DFT results

r2SCAN predicts that Al_i at the 90° C-core Shockley partial in cubic SiC [F-43m] (Burgers vector 1/6⟨112⟩, line along ⟨110⟩, glide plane (111), core structure: glide set, with the double-period reconstruction, one defect per 12.3 Å of line) (remark: this method missed its lab check in Si) has a binding energy to the dislocation (positive = attractive) at a Fermi level 0.52 eV above the VBM of 2.13 eV and a binding energy to the dislocation (positive = attractive) at a Fermi level 1.72 eV above the VBM of 4.86 eV. dielectric-dependent r2SCAN hybrid on r2SCAN geometries predicts that Cu_i at the 30° Ga-core Shockley partial in cubic GaSb [F-43m] (Burgers vector 1/6⟨112⟩, line along ⟨110⟩, glide plane (111), core structure: glide set, with its core atoms paired along the line, one defect per 17.3 Å of line) (remark: the same calculation in r2SCAN missed its lab check in Si; includes the potential of a charged line, which depends on the cell; an electronic state is unsure) has a dislocation binding energy of the defect with charge +1, positive if attractive of 0.49 eV. HSE06 on r2SCAN geometries predicts that N replacing Ge at the 90° Lomer dislocation in cubic Ge [Fd-3m] (Burgers vector 1/2⟨110⟩, line along ⟨110⟩, glide plane (001), core structure: 5/7 ring, one defect per 16.1 Å of line) (remark: the same calculation in r2SCAN missed its lab check in Si; an electronic state is unsure; the crystal between the cell's cores is strongly sheared) has a binding energy to the dislocation (positive = attractive) at a Fermi level 0.05 eV above the VBM of 2.14 eV and a binding energy to the dislocation (positive = attractive) at a Fermi level 0.14 eV above the VBM of 2.14 eV. r2SCAN gives W dopant on the Si lattice site at the Shockley partial with 30° between its line and Burgers vector in cubic Si [Fd-3m] (Burgers vector 1/6⟨112⟩, line along ⟨110⟩, glide plane (111), core structure: glide set, with its core atoms paired along the line, one defect per 15.4 Å of line) (remark: this method missed its lab check) a dislocation binding energy of the defect with charge 0, positive if attractive of 0.48 eV and a dislocation binding energy of the defect with charge -1, positive if attractive of 0.72 eV.